First-principles data

DFT (r2SCAN) gives NbZnF6 (space group P312, no. 149) (+0.8% equibiaxial strain in (0001)) a DOS near EF (about ±0.2 eV) of 1.597 states/eV per atom, a strain-induced change in total energy of 0.486 meV atom⁻¹ and an average in-plane normal stress (+ tensile, − compressive) of 0.543 GPa.
PET-OMAD-S (machine-learned potential) gives Ba2Te2Se3S (space group Fmm2) an atomic volume of 29.5 Å3/atom.
SCAN+rVV10 predicts that Ir3CoSb4Te4 (space group R3, no. 146) has a calculated minimum direct energy gap of 0.887 eV.
RS-DDH gives Mg2CaP2O8 (space group P-3, no. 147) a calculated E_gap of 9.04 eV.
DFT (PBEsol) predicts that BaSr3SbBr5 (space group Imm2) has a CBM effective mass of 0.38 m_e.
r2SCAN-L gives NbWSeTe3 (space group P3m1) a DOS near EF (about ±0.2 eV) of 0.613 states/eV per atom.
GFN1-xTB (tight binding) gives SnPb4Se3Te2 (space group R3m, no. 160) a wavenumber of the lowest-lying optical phonon at the Brillouin zone centre (negative if imaginary) of 30.72 cm⁻¹.
DFT (PBEsol) gives ZnIrMo (space group P4mm, no. 99) a DOS near EF (about ±0.2 eV) of 0.405 states/eV per atom, a polycrystalline shear modulus in the Voigt-Reuss-Hill approximation of 122.8 GPa, an aggregate Young's modulus Y (VRH) of 309.8 GPa, an elastic stiffness constant C11 of 469.6 GPa, an elastic stiffness constant C12 of 83.48 GPa and an elastic stiffness constant C13 of 158.4 GPa.
DFT (PBEsol) predicts that La4PAsSb2 (space group P2/m, no. 10) (-0.5% [001] uniaxial strain) has a DOS near EF (about ±0.2 eV) of 0.147 states/eV per atom, a strain-induced change in total energy of 0.158 meV atom⁻¹ and a uniaxial stress (tension positive) of -0.368 GPa.
DFT (PBEsol) gives AgZnCaSi2 (space group I-4m2, no. 119) an elastic stiffness constant C33 of 174.4 GPa, an elastic stiffness constant C44 of 58.14 GPa, an isotropically averaged Drude plasma energy of 4.820 eV, a Drude plasma frequency for light polarized in the basal plane of 5.004 eV, a ħω_p,c of 4.430 eV and an orientationally averaged ρλ figure of merit of 19.19 10⁻¹⁶ Ω m².
MACE-MPA-0+D3(BJ) (machine-learned potential) gives Nb2InScS8 (space group P2, no. 3) a polycrystalline shear modulus in the Voigt-Reuss-Hill approximation of 32.81 GPa, an aggregate Young's modulus Y (VRH) of 85.38 GPa, a highest Γ-point phonon frequency of the simulation cell of 368.9 cm⁻¹, a VRH Poisson's ratio of 0.301, a polycrystalline longitudinal elastic wave velocity vl of 5.306 km s⁻¹ and a transverse acoustic velocity vT in polycrystalline form of 2.831 km s⁻¹.
DFT (PBEsol) gives SiSn (space group Fmmm, no. 69) (+1.6% equibiaxial strain in (010)) an atomic volume of 28.6 Å3/atom.
PET-OMat-S (machine-learned potential) predicts that NiV5 (space group P2/m, no. 10) (+0.5% equibiaxial strain in (001)) has an atomic volume of 13.0 Å3/atom.
MACE-MPA-0 (machine-learned potential) predicts that SnCaAg2Cl6 (space group R3, no. 146) has a polycrystalline shear modulus in the Voigt-Reuss-Hill approximation of 6.42 GPa, an aggregate Young's modulus Y (VRH) of 18.05 GPa, an elastic stiffness constant C11 of 43.36 GPa, an elastic stiffness constant C12 of 28.00 GPa, an elastic stiffness constant C13 of 26.60 GPa and an elastic stiffness constant C33 of 40.19 GPa.
rSCAN predicts that AgCuBa2C (space group P4/mmm, no. 123) has a DOS near EF (about ±0.2 eV) of 0.434 states/eV per atom.
rev-vdW-DF2 gives Sr2TeBr2 (space group R-3m, no. 166) a wavenumber of the lowest-lying optical phonon at the Brillouin zone centre (negative if imaginary) of 55.70 cm⁻¹.